First-principles data

1. Al3As2Sb (space group I-4m2): PET-MAD-S 1.6 (machine-learned potential) shear modulus (Hill average) 35.02 GPa, Young's modulus (Hill average) 88.24 GPa, elastic constant C11 112.5 GPa, elastic constant C12 24.83 GPa, elastic constant C13 45.86 GPa, elastic constant C33 93.27 GPa